Computed values

tetragonal Ga4SnSb2Te (P-4m2, No. 115) by r2SCAN+rVV10 => density ρ 5.46 g/cm3, crystal binding energy relative to isolated atoms 3.09 eV per atom, Fermi-level density of states 0.041 per eV per atom
B3 magnesium oxide, NSP calculation by r²SCAN => density ρ 2.82 g/cm3, crystal binding energy relative to isolated atoms 5.10 eV per atom [measured: MgO (Fm-3m): density 3.58 g/cm³ (Irtran 5), cohesive energy 1000 kJ/mol]
rhombohedral FeV15Si8O56 (R3, No. 146) by r²SCAN => density ρ 3.00 g/cm3, decomposition energy ΔE_d (compound minus competing phases) 87 meV/atom, crystal binding energy relative to isolated atoms 5.89 eV per atom
tetragonal ordered Cd0.75Zn0.25Te (I-42m, No. 121) by r2SCAN+rVV10 => density ρ 5.73 g/cm3, decomposition energy ΔE_d (compound minus competing phases) 4 meV/atom, crystal binding energy relative to isolated atoms 2.46 eV per atom